Simulation summary

Calculations on marcasite-type RuAs2 (Pnnm, orthorhombic) (for T = 600 K) with r2SCAN yield a 50% thermal conductivity accumulation frequency of 119 cm-1 and a 90% thermal conductivity accumulation frequency of 210 cm-1. Calculations on Na3Fe(PO4)2 (C2/c) (at 300 K) with r²SCAN+U yield a 50% thermal conductivity accumulation frequency of 69 cm-1 and a 90% thermal conductivity accumulation frequency of 279 cm-1.